We ran r²SCAN-L on ScPtAu₂ (P4/mmm) and found that its enthalpy of formation is -0.62 eV/atom.

We ran PET-OMat-S (machine-learned potential) on U₂CoPtGe (Pmc2₁) and found that its enthalpy of formation is -0.43 eV/atom.

When AlB₂NSb₂ (P3m1) is calculated with DFT-LDA, the enthalpy of formation is -0.06 eV/atom.

We ran rev-vdW-DF2 on Zr₃SSe₃Te₂ (P3m1) and found that its enthalpy of formation is -1.26 eV/atom.